First-principles data

Q: What does GGA-PBEsol give for the band of the bend of CH bonded to two C and Ru (the 4th highest in wavenumber of 4 such; 6 modes per cell) at the reacting site before the step O-H* + O-Ru(C5H5)* → (O)2Ru* + CpH (earlier: RuCp2 binds at O-H and loses Cp as CpH) on a-SiO<sub>2</sub> with 4.1 surface OH sites per nm² (A<sub>cell</sub> = 1.5 nm²) (remark: not checked against measurements; one small patch, and a learned potential made the glass)?
A: The I<sub>IR</sub> per cell (E ⊥ surface) is 2.7 km/mol.